Relaxed structures from a DFT study of Hf on Ga's site near the interface of amorphous HfO2 on amorphous InGa3Zn2O8

They can include metastable forms and reference structures, such as a clean host or a free molecule. Learned potentials proposed many of the starting structures, and made any amorphous part.

A periodic cell (Ga59Hf81In20O320Zn40, charge +1), relaxed in HSE06:
520
Lattice="11 11 0 -11 11 0 0 0 25.96" pbc="T T T"
O 6.282 8.381 0.027
O -4.792 8.452 0.011
Ga 0.832 4.85 0.133
Ga 0.851 15.871 0.178
O 0.596 1.332 0.382
O 0.633 12.335 0.359
Ga 1.79 9.339 0.534
Ga -9.208 9.377 0.559
O 4.518 5.745 0.713
O -6.72 10.99 0.653
O 4.287 10.969 0.658
O 4.477 16.768 0.721
O 0.448 8.096 0.846
O 0.529 19.061 0.814
O -0.744 5.839 0.91
O 3.428 8.445 0.889
O -7.582 8.466 0.917
O -0.743 16.853 0.948
Zn -6.237 12.89 0.965
Zn 4.759 12.876 0.972
In -1.262 2.435 1.095
In -1.242 13.414 1.089
O -3.275 9.933 1.288
O 7.681 9.983 1.313
O 1.803 5.488 1.626
O -3.835 5.842 1.681
Zn -3.937 7.961 1.741
Zn -3.704 11.823 1.678
Zn 7.276 11.863 1.716
O 1.817 16.51 1.667
O -3.819 16.841 1.731
Zn 7.07 7.948 1.797
In -1.21 9.771 1.797
In 9.752 9.828 1.842
O 1.05 10.355 1.921
O -9.995 10.368 1.954
Zn 5.684 15.581 2.021
Ga 4.485 9.748 2.088
Ga -6.505 9.754 2.065
Ga -9.621 12.276 2.128
Ga 1.403 12.265 2.114
O -7.878 13.014 2.137
O -4.786 13.584 2.138
O 6.212 13.613 2.119
Zn -5.282 15.543 2.115
Ga 0.498 6.747 2.239
O 3.158 12.995 2.181
O -2.012 7.735 2.344
Ga 0.497 17.77 2.266
O -1.975 18.798 2.33
O 0.556 2.998 2.395
In 3.46 6.73 2.416
O -1.651 11.823 2.449
O 0.607 13.997 2.373
Ga -2.124 5.628 2.514
O 9.316 11.869 2.494
O -2.092 14.702 2.518
Ga -2.094 16.579 2.54
In 3.45 17.76 2.451
O -2.087 3.736 2.55
Zn 2.625 14.83 2.642
Zn 2.565 3.821 2.657
O -5.787 8.061 2.845
O 5.192 8.042 2.868
O -5.215 11.014 2.95
O 5.755 11.037 3
O 1.728 7.807 3.115
O 1.699 18.849 3.151
O 4.182 4.873 3.329
O 4.24 15.883 3.336
O -7.669 10.165 3.443
O -0.414 5.778 3.534
O 3.332 10.12 3.472
O -0.387 16.74 3.536
Zn -6.929 11.998 3.626
Zn -3.403 13.824 3.596
Zn 7.522 13.927 3.579
Ga 1.503 9.607 3.703
Ga -9.497 9.655 3.732
Zn 4.023 11.976 3.689
Ga 0.104 4.038 3.884
O -0.711 9.584 3.936
Ga 0.205 15.028 3.892
O -0.719 20.637 3.977
O -9.839 11.745 4.099
O 1.171 11.677 4.051
O -2.827 6.005 4.303
O -2.78 17.054 4.304
Ga -4.235 10.636 4.435
In -1.954 7.913 4.484
Ga 6.735 10.619 4.47
In -0.915 11.715 4.472
In 10.071 11.762 4.529
O 1.956 15.176 4.531
In -1.967 18.97 4.48
O 1.853 4.175 4.564
Ga 5.432 7.836 4.715
Ga -5.526 7.86 4.678
O 7.075 8.85 4.658
O -3.893 8.872 4.673
O 3.465 17.849 4.842
O 3.419 6.804 4.924
O -2.964 11.949 4.926
O 8.026 11.881 5.009
O -0.703 13.838 4.965
O -4.367 14.609 4.999
O -0.769 2.921 5.063
Ga 3.429 4.961 5.114
O 6.587 14.527 5.091
Ga 3.486 16.012 5.123
O -7.267 13.001 5.166
O 3.725 12.729 5.379
Ga -3.808 5.158 5.559
O 1.557 9.233 5.567
Ga -3.737 16.189 5.575
O 1.612 20.279 5.581
O -5.115 6.421 5.702
O 5.908 6.405 5.724
O -5.125 11.253 5.918
In -9.037 12.365 5.949
O 5.904 11.118 6.032
In 1.873 12.06 5.995
Ga 2.673 7.936 6.135
Zn -5.822 13.84 6.055
Ga 2.769 18.998 6.062
Zn 5.068 13.816 6.162
O -6.427 8.684 6.27
O 4.492 8.652 6.299
O -1.297 7.848 6.448
O -1.244 18.846 6.428
O 10.706 11.237 6.578
O -0.22 11.273 6.562
O 4.111 4.414 6.747
Zn -0.031 9.281 6.707
Ga -0.426 14.24 6.721
Zn 0.035 20.272 6.706
Ga -0.55 3.339 6.834
Ga 7.439 12.027 6.803
Ga -3.535 12.082 6.759
O 4.103 15.463 6.802
O -0.074 16.029 6.753
Ga -6.251 10.373 7.022
Ga 4.621 10.355 7.041
O -2.837 16.089 7.21
O -0.526 5.09 7.293
O -3.121 5.16 7.298
O -7.933 11.073 7.296
O 1.161 13.51 7.302
Ga -1.425 17.252 7.291
O 1.06 2.583 7.354
Zn 5.398 7.145 7.388
Zn -5.34 7.252 7.387
O 2.915 10.857 7.426
O -4.621 13.349 7.513
O -1.894 2.255 7.64
Ga -1.943 6.592 7.623
O -1.787 13.337 7.61
O 6.338 13.276 7.582
O 2.095 18.372 7.647
O -2.669 10.734 7.745
O 1.997 7.405 7.768
O 8.214 10.683 7.941
Zn 1.127 16.692 8.069
O -3.621 7.647 8.233
Ga -1.092 11.632 8.246
Ga 9.895 11.563 8.217
Zn 0.818 5.872 8.314
O 6.993 7.674 8.333
O -5.229 10.38 8.527
Ga 4.443 4.514 8.6
O 5.538 10.439 8.633
In -3.311 3.556 8.682
O 0.38 9.732 8.679
Ga 4.269 15.582 8.713
O 0.524 20.87 8.684
Ga -3.569 9.429 8.836
Ga 7.109 9.425 8.764
Ga -8.706 10.471 8.84
In -3.136 14.573 8.819
O 4.388 6.421 8.883
O -6.422 6.675 8.871
Ga 2.209 10.065 8.948
Zn 1.999 13.242 8.926
O -0.616 17.345 8.946
Zn 1.856 2.753 9.056
Zn -5.378 12.426 9.133
O -0.875 6.848 9.224
Zn 5.47 12.473 9.23
O 3.884 13.764 9.176
O -7.155 13.873 9.19
O -4.843 15.634 9.356
O 2.527 16.336 9.421
Ga 2.874 18.411 9.365
O -7.548 9.215 9.536
Ga 2.769 7.211 9.56
O 6.01 15.585 9.589
O 2.079 5.418 9.726
O 3.522 8.973 9.664
O -3.611 12.799 9.794
Ga -0.337 8.638 10.024
O 2.106 11.51 10.045
O -8.862 11.865 9.976
In 6.273 6.607 10.093
O -2.095 9.277 10.084
O 9.919 11.659 10.066
O -0.995 11.996 10.085
O 7.237 12.943 10.081
In -4.725 6.633 10.195
Ga 0.07 20.094 10.285
O -2.228 4.123 10.513
O -4.62 8.861 10.501
O -1.585 19.392 10.479
O 6.623 9.045 10.568
O -1.929 15.193 10.59
O 1.39 18.74 10.576
O 0.845 3.061 10.706
Ga -1.516 5.841 10.694
O 1.284 7.869 10.666
Ga -6.193 9.857 10.714
Ga 4.858 9.864 10.74
O 1.37 13.868 10.668
O -5.98 11.669 10.827
Hf -1.161 17.288 10.848
O 4.953 11.689 10.953
Zn 0.637 0.916 11.145
Zn 0.562 11.301 11.148
Ga 8.342 11.858 11.071
Ga -2.67 12.015 11.066
Ga 2.03 15.57 11.057
O -2.914 6.847 11.173
In -7.446 12.983 11.247
In 3.345 12.877 11.327
O -3.073 17.499 11.31
Ga 1.655 4.649 11.442
Zn 7.038 14.382 11.515
O 0.372 16.109 11.529
O 3.406 3.984 11.74
O 4.985 6.685 11.747
Ga -3.078 8.77 11.656
O -0.135 5.342 11.765
Ga 8.059 8.623 11.796
In -0.494 14.071 11.815
O 3.594 14.953 11.758
O -5.963 6.683 11.862
O -0.038 9.548 11.894
O 0.478 20.779 11.982
In -0.941 3.242 12.148
O 8.302 10.455 12.249
O -3.009 10.631 12.25
Zn -3.094 15.101 12.279
O -6.673 9.36 12.399
Ga 4.642 5.075 12.463
O 4.567 9.358 12.451
Ga 1.245 19.038 12.523
Ga 1.028 8.054 12.57
O 8.107 13.001 12.568
O -2.912 13.101 12.566
Ga 4.68 16.108 12.616
O -0.147 12.222 12.745
O -0.434 18.134 12.741
O -0.206 1.391 12.817
O 2.015 6.375 12.942
O -8.308 12.011 12.87
O -4.858 15.145 12.901
O 2.685 11.84 12.973
O 6.204 15.153 12.99
O 2.225 17.427 12.975
Zn 5.643 7.951 13.192
Zn -5.407 8.096 13.187
Zn -1.112 10.483 13.215
O 1.157 3.736 13.294
Zn 10.164 10.544 13.301
O -3.502 8.246 13.351
O 1.197 14.549 13.369
O -0.506 7.401 13.495
O 7.557 8.048 13.451
O -1.396 15.298 13.461
Zn -7.719 10.264 13.644
Zn 3.444 10.156 13.685
Hf 0.423 16.418 13.711
O -1.43 4.285 13.883
Hf 0.201 5.544 13.947
Hf 1.428 1.934 14.125
O 2.017 8.662 14.13
Hf -3.697 11.914 14.112
Hf 7.354 11.888 14.247
Hf 1.373 12.74 14.182
O 1.938 19.632 14.22
O 4.29 5.285 14.341
Zn -2.188 7.466 14.54
O 4.344 16.29 14.465
O -5.412 13.083 14.714
Zn -2.571 17.844 14.666
Hf 3.103 6.921 14.752
O -2.187 10.741 14.792
O 8.877 10.739 14.831
O 5.621 13.073 14.773
Hf 3.155 17.958 14.807
O 4.865 7.944 14.983
O -6.127 8.006 14.991
Hf -5.218 15.085 14.976
O -10.455 11.017 15.051
Hf 5.82 15.077 15.075
O 0.517 11.013 15.21
O -3.523 16.08 15.22
O 6.041 10.644 15.298
O -4.98 10.663 15.272
O -2.712 13.192 15.349
O 1.639 5.63 15.446
O 8.328 13.179 15.435
O 1.679 16.594 15.367
O -0.851 16.901 15.37
O -7.797 10.602 15.542
O -8.147 13.405 15.512
O 0.118 2.463 15.645
O 3.275 10.553 15.572
O 2.791 13.325 15.554
O -0.044 13.465 15.559
O -3.624 5.112 15.681
O -0.898 5.932 15.727
Hf -1.72 15.012 15.714
Hf -1.788 4.071 15.931
Hf -1.187 11.887 16.122
Hf 9.916 11.905 16.127
Hf -6.461 11.985 16.133
Hf 4.51 12.013 16.15
O -3.071 7.935 16.179
Hf 1.499 9.511 16.179
Hf 1.423 20.549 16.188
O -3.222 18.689 16.325
Hf -4.869 8.909 16.439
Hf 6.091 8.883 16.46
O 2.615 7.694 16.635
O -0.111 19.083 16.648
O -0.052 8.162 16.749
O 2.568 18.684 16.656
O 5.387 14.998 17.041
O -5.443 15.103 16.981
Hf 0.692 17.248 17.03
O -0.026 15.207 17.088
Hf 1.785 3.071 17.159
O -0.037 4.148 17.221
Hf 0.681 6.265 17.158
Hf 1.77 14.068 17.17
O 10.273 10.387 17.44
O -0.948 10.444 17.542
O -2.531 15.452 17.518
O -5.549 7.247 17.569
O 5.381 7.236 17.587
O 5.873 12.236 17.622
O -5.061 12.282 17.589
Hf -1.89 19.522 17.727
O -2.575 4.276 17.796
Hf -4.162 5.659 17.82
Hf -1.904 8.535 17.78
O 7.52 9.797 17.809
Hf -4.156 16.771 17.815
O -1.516 1.808 17.926
O -3.553 9.737 17.911
O -6.108 9.804 17.884
O -8.826 10.069 17.92
O 2.153 10.104 17.913
O -1.571 12.938 17.88
O -7.478 12.996 17.884
O 3.442 12.964 17.928
O 4.939 9.734 17.972
O 2.184 15.88 18.023
O 2.199 4.877 18.061
O 1.071 1.735 18.444
Hf -7.367 8.164 18.439
Hf 3.608 8.126 18.467
O 0.958 12.776 18.464
O -2.78 6.866 18.707
Hf -5.696 13.943 18.751
Hf 5.238 13.88 18.804
O -2.782 17.955 18.767
Hf -1.016 14.751 18.873
O -0.275 16.87 18.877
Hf -0.974 3.629 18.993
O -0.265 5.782 18.986
O 1.598 7.535 19.016
O 1.629 18.59 19.023
Hf -4.604 11.016 19.208
Hf 6.37 10.972 19.217
Hf -0.95 11.528 19.246
Hf 10.052 11.352 19.253
Hf -8.304 11.542 19.282
Hf 2.627 11.531 19.332
O 6.076 15.78 19.449
O -4.964 15.907 19.387
O -0.886 19.595 19.517
O -0.906 8.44 19.58
O 3.78 6.533 19.732
O 3.797 17.509 19.674
O 6.866 13.112 19.802
O -4.086 13.194 19.775
Hf 1.745 16.698 19.907
Hf 1.743 5.636 19.965
O -6.354 11.975 19.963
O 4.578 11.956 19.996
O -7.739 9.473 20.109
O 3.21 9.473 20.109
O 8.312 10.817 20.114
O -2.645 10.876 20.119
O 0.731 10.828 20.16
O -10.205 10.864 20.202
O -2.24 15.62 20.173
O 0.74 3.861 20.32
O 0.664 14.961 20.263
O -1.078 2.015 20.44
O -2.141 4.518 20.37
O -6.76 14.481 20.417
Hf -1.554 17.562 20.449
Hf -1.564 6.521 20.485
Hf 0.909 8.809 20.544
O -1.198 13.191 20.463
O 4.184 14.475 20.452
Hf 0.961 19.841 20.534
O -4.863 9.789 20.896
O 6.112 9.783 20.945
O -8.583 12.628 21.09
O 2.294 12.686 21.106
Hf 4.729 5.363 21.174
Hf 4.685 16.376 21.184
O 0.379 6.805 21.312
O -2.961 7.721 21.343
Hf -3.362 14.292 21.302
Hf 7.472 14.323 21.287
O 0.38 17.866 21.264
O -2.937 18.736 21.351
Hf 0.594 2.216 21.51
Hf 0.502 13.39 21.545
O 2.604 16.622 21.733
O 2.636 5.588 21.774
Hf -2.917 9.669 21.789
Hf 8.068 9.672 21.825
Hf -6.623 9.094 21.865
Hf 4.34 9.069 21.865
O -0.724 9.494 21.939
O -0.757 20.534 21.928
O -4.43 4.969 22.008
O -5.745 7.223 22.014
O 5.293 7.211 22.024
Hf -6.752 13.04 21.975
Hf 4.15 13.038 22.004
O -4.371 15.928 21.962
O 2.266 8.451 22.145
O 2.267 19.479 22.152
O -1.881 16.7 22.422
O -6.734 11.005 22.526
O 4.172 10.985 22.519
O -4.739 13.164 22.491
O 6.153 13.183 22.524
O -1.918 5.772 22.565
O -2.37 2.804 22.874
O -6.748 14.983 22.89
O 4.177 15.003 22.902
Hf -3.777 17.69 22.936
Hf -3.811 6.743 22.973
O -2.288 13.853 22.961
O 0.465 3.419 23.101
Hf 1.62 6.786 23.086
O 0.461 14.546 23.135
Hf 1.606 17.805 23.072
O 0.444 0.913 23.225
O 0.401 11.985 23.222
O -3.912 8.795 23.433
O 7.194 8.716 23.513
O -2.333 10.764 23.477
O 8.645 10.777 23.515
Hf -0.333 10.179 23.745
Hf -1.327 4.303 23.784
Hf -0.37 21.166 23.751
Hf -1.384 15.445 23.91
O 0.333 8.225 23.978
O 4.275 8.944 24.01
O -6.773 8.951 24.009
O -7.84 12.728 24.009
O 3.141 12.73 24.026
O 0.286 19.228 23.963
O 3.09 6.37 24.417
Hf -3.894 13.218 24.413
Hf 7.071 13.237 24.406
O 3.07 17.382 24.395
O 0.266 5.788 24.472
O -5.244 5.999 24.471
O 5.788 5.976 24.454
O 0.295 16.826 24.52
Hf -7.074 10.887 24.556
Hf 3.9 10.875 24.555
Hf 1.267 2.162 24.666
O -4.921 11.337 24.707
O 6.058 11.338 24.69
Hf 1.245 13.218 24.658
O -2.503 17.525 24.7
Hf 4.126 4.488 24.772
O -2.649 6.841 24.796
Hf 4.115 15.515 24.781
O 1.912 10.288 24.945
O -2.977 3.998 24.969
O -9.083 10.332 24.977
Hf -3.508 9.953 25.123
O -3.004 14.947 25.069
Hf 7.467 9.967 25.158
Hf 4.629 7.464 25.342
O 2.302 3.828 25.435
Hf -0.836 7.365 25.369
Hf -6.412 7.487 25.352
O -5.595 14.016 25.394
O 5.403 14.039 25.408
Hf -0.829 18.381 25.413
O -0.353 3.484 25.498
O -1.388 9.451 25.484
O -0.342 14.515 25.53
O 2.314 14.844 25.477
O -1.427 20.42 25.522
Zn -3.775 5.535 25.769
Zn -3.823 16.504 25.82
O -2.779 12.305 25.881
O 8.188 12.355 25.895
